DFT results

According to SCAN, ordered Cs$_{0.5}$Rb$_{0.5}$MgSb (P4mm, tetragonal) has a computed minimum vertical band gap of 1.384 eV.
According to DFT (r2SCAN), InAl$_{2}$N$_{3}$ (P$\bar{3}$m1, trigonal) (at 6 gigapascals) has a unit-cell edge length a of 2.977 Å, a cell parameter along the c axis of 7.398 Å, a ρ of 6.165 g/cm³, an average nearest-neighbor distance of 2.079 Å, a shortest bond length from N to its first coordination sphere of 2.039 Å and a first-shell N bond distance (max.) of 2.251 Å.
At the PET-OMat-S (machine-learned potential) level, PbZn$_{3}$Te$_{4}$ (P$\bar{4}$3m, cubic) shows a volume per atom of 34.1 Å³ per atom.
At the MACE-MPA-0 (machine-learned potential) level, Al$_{3}$BNP$_{3}$ (Cm, monoclinic) shows a G$_{H}$ of 40.10 GPa, a Hill-averaged Young's modulus of 103.9 GPa, a polycrystalline Poisson's ratio ν (Hill average) of 0.296, an aggregate compressional wave velocity V$_{P}$ of 7.281 km s⁻¹, a transverse wave speed c$_{T}$ in a polycrystalline solid of 3.922 km s⁻¹ and a Debye temperature (elastic) of 519.3 K.